{"formula": "Rb2V3O8", "sg": "P4bm", "xc": "r²SCAN+U", "magnetic moment [μB per atom]": 0.08}
{"formula": "AgRhSr₂", "sg": "No. 123", "xc": "DFT (r2SCAN)", "states at the Fermi level [per eV per atom]": 0.29}
{"formula": "PrAlO3", "sg": "Pm-3m", "xc": "DFT (r2SCAN)", "bulk modulus [GPa]": 217}
{"formula": "InCu₅", "sg": "No. 123", "xc": "DFT (r2SCAN)", "absorption of a small sphere in water (400 to 700 nm) [μm²/μm³]": 25, "absorption of a small sphere in water (700 to 1350 nm) [μm²/μm³]": 1.7}